NaAgBi₂O₆ (R3, no. 146); DFT-PBEsol (remark: doubtful: the cell and its end members may not have kept one structure); AgBiO₃–NaBiO₃ mixing energy (R-3 endmembers as reference) -0.882 meV/atom